MgZn4O5 [Cmc21] / r2SCANh, of the electrons alone, at long wavelengths / birefringence Δn 0.020 / optical index n 1.901
beta-Si3N4, element: N, site: N1 / the Bethe-Salpeter equation for an X-ray absorption spectrum (on r2SCAN's bands) (remark: at one of N's 2 sites) / BSE absorption cross-section at the first N K-edge peak 2.83 Mb
MgGaO4B [Pnma] / perturbation theory (r2SCAN) / high-frequency dielectric constant used as input to AMSET 3.2
PbSb2Te4 [R-3m] / HSE06 hybrid DFT / theoretical minimum direct band gap 0.42 eV